DFT results

NH2 on amorphous Si3N4 bearing F and NH at 4.3 and 4.3 per nm², respectively, 0.86 intact molecules per nm²; RPBE-D3//r2SCAN+rVV10 (remark: not checked against measurements; one small patch, and a learned potential made the glass; the surface is metastable, as it has a lower form; a bond of the surface opens); adsorbate binding energy Eb (more negative = stronger binding) -1.72 eV
GaMe3 adsorbed on fluorinated α-Al2O3(0001), with 5.1 terminal F and 5.1 bridging F per nm², 0.73 intact molecules per nm²; HSE06-D3//r2SCAN+rVV10 (remark: not checked against measurements; partly dissociated, with a bond stretched by over 18%; at best metastable, as a reacted form is lower in r2SCAN+rVV10; a bond of the surface opens); adsorbate binding energy Eb (more negative = stronger binding) -1.02 eV
H2 on unpassivated In0.5Ga0.5As(110), 0.69 intact molecules per nm²; r2SCAN+rVV10 (remark: this method missed its lab check; the alloy is an ordered stand-in); adsorbate binding energy Eb (more negative = stronger binding) -0.09 eV
HCOOH on the (0001) surface of ruthenium precovered with 2.9 PF3 species per nm², 1.02 nm² surface supercell; RPBE//rev-vdW-DF2 (remark: the same calculation in rev-vdW-DF2 missed its lab check on clean surfaces); adsorption energy ΔE_ads (exothermic negative) -0.20 eV; ΔE_ads relative to the clean surface (positive = weaker adsorption) -0.02 eV
CH3CH2I adsorbed on Mo(110) precovered with 1.8 CH2CHCHCH2 per nm², 1.12 nm² cell; RPBE//rev-vdW-DF2 (remark: the same calculation in rev-vdW-DF2 missed its lab check on clean surfaces; the layer has a lower arrangement that the search missed); adsorption energy ΔE_ads (exothermic negative) -0.31 eV; ΔE_ads relative to the clean surface (positive = weaker adsorption) 0.25 eV
B2H6 adsorbed on hydroxylated monoclinic HfO2(001), with 7.6 bridging OH per nm², coverage 0.95 per nm², intact; HSE06-D3//r2SCAN+rVV10 (remark: not checked against measurements; at best metastable, as a reacted form is lower in r2SCAN+rVV10); adsorbate binding energy Eb (more negative = stronger binding) -0.45 eV
Hhfac adsorbed on Rh(100), Hhfac: hexafluoroacetylacetone (enol); r2SCAN+rVV10//rev-vdW-DF2 (remark: the same calculation in rev-vdW-DF2 missed its lab check); adsorption energy ΔE_ads (exothermic negative) -3.06 eV; reaction energy of formation from gaseous H2O, CH4, HF and H2 7.50 eV
SiHCl3 on Cl-precovered (5.7 nm⁻²) Ni-terminated δ-Ni2Si(100), b<a<c, 1.05 nm² surface supercell; r2SCAN+rVV10//rev-vdW-DF2 (remark: the same calculation in rev-vdW-DF2 missed its lab check on clean surfaces); adsorption energy ΔE_ads (exothermic negative) -1.18 eV